Q: What does hybrid DFT (HSE06) give for BiSO₄F (C2/m)?
A: The calculated E_g is 5.67 eV.

Q: What does hybrid DFT (HSE06) give for Na₈Si₇O₁₈ (R-3m)?
A: The calculated E_g is 6.50 eV.

Q: What does hybrid DFT (HSE06) give for CuSbSe (Pmn21)?
A: The calculated E_g is 0.00 eV.

Task: estimate the hybrid DFT (HSE06) result for kolbeckite (ScPO₄·2H₂O).
Answer: calculated E_g 7.16 eV

Task: estimate the hybrid DFT (HSE06) result for PtAgO₂ (P2/m).
Answer: calculated E_g 1.78 eV

Task: estimate the DFT (r2SCAN) result for V9Fe3Ga4 (Pm).
Answer: calculated E_g 0.00 eV

Task: estimate the hybrid DFT (HSE06) result for MgNdAsO (P4/nmm) (remark: 4f levels left out).
Answer: calculated E_g 1.86 eV

Task: estimate the DFT (r2SCAN) result for Al₂TeS₂ (I4₁md).
Answer: calculated E_g 3.12 eV

Task: estimate the G0W0 with spin-orbit coupling result for TlSeS (C2).
Answer: calculated E_g 1.49 eV

Task: estimate the hybrid DFT (HSE06) result for CaTiB₂O₆ (R-3).
Answer: calculated E_g 4.91 eV

Q: What does GW (G₀W₀@HSE06) give for Be₂SeS (P-4m2)?
A: The calculated E_g is 4.38 eV.

Task: estimate the QSGW result for InNaTe₂ (I4/mcm).
Answer: calculated E_g 1.97 eV